- amorphous In-Ga-Zn oxide (In:Ga:Zn = 1:1:2), Zn atom (neighbours O at 1.90, 1.95 and 2.08 Å; H at 1.61 Å; nearest metal In at 3.21 Å; 1.61 Å from the defect) at interstitial H (charge -1; as H on metal; nearest metals Zn at 1.6 Å, Ga at 1.8 Å, Zn at 2.9 Å, Ga at 3.0 Å and Ga at 3.3 Å): HSE06 ΔSCF on r²SCAN geometries (remark: not checked against measurements; a learned potential made the glass; usually not the lowest form at this charge; includes a lasting rearrangement of the glass; without the cell's charged background, about 0.2 eV higher per unit of positive charge) Zn 2p core-level shift (CLS) from the mean Zn binding energy in the pristine film -0.59 eV
- amorphous Ga-Zn oxide (Ga:Zn = 1:5), Zn atom (neighbours O at 1.90, 1.95 and 1.99 Å; nearest metal Zn at 2.82 Å; 2.63 Å from the defect) at interstitial H (charge +1; as a hydroxyl; nearest metals Zn at 2.4 Å, Zn at 2.5 Å, Zn at 2.6 Å, Zn at 2.6 Å and Ga at 2.8 Å): r²SCAN ΔSCF (remark: not checked against measurements; a learned potential made the glass; without the cell's charged background, about 0.2 eV higher per unit of positive charge) Zn 2p core-level shift (CLS) from the mean Zn binding energy in the pristine film 0.86 eV
- amorphous InZnO_x (In/Zn = 1/2), Zn atom (neighbours O at 1.89, 1.90, 2.07 and 2.12 Å; nearest metal Zn at 2.89 Å; 2.42 Å from the defect) at interstitial H (charge +1; as a hydroxyl; nearest metals Zn at 2.4 Å, Zn at 2.5 Å, In at 2.7 Å, In at 2.7 Å and Zn at 3.0 Å): HSE06 ΔSCF on r²SCAN geometries (remark: not checked against measurements; a learned potential made the glass; without the cell's charged background, about 0.2 eV higher per unit of positive charge) Zn 2p core-level shift (CLS) from the mean Zn binding energy in the pristine film 0.52 eV